First-principles data

According to PET-OMat-S (machine-learned potential), Ti$_{2}$HfCN$_{2}$ (space group P3m1) has a lowest zone-center optical phonon frequency (negative if imaginary) of 132.1 cm⁻¹.
At the HSE06 level, a two-dimensional structure of lead sulphide (on the lattice of PbSe) shows an E$_{vac}$ − E$_{VBM}$ of 5.13 eV.